At the r²SCAN+rVV10 level, BaZnSn₂F₈ (P1̄, No. 2) shows a stiffness coefficient c11 of 65.6 GPa, a stiffness coefficient c12 of 28.6 GPa, a stiffness coefficient c13 of 14.2 GPa, a stiffness coefficient c22 of 43.1 GPa, a stiffness coefficient c23 of 21.3 GPa and a stiffness coefficient c33 of 76.4 GPa.
According to r²SCAN+rVV10, La₂Co₂Si (R3̄m, No. 166) has an atomic volume of 22.5 Å^3/atom.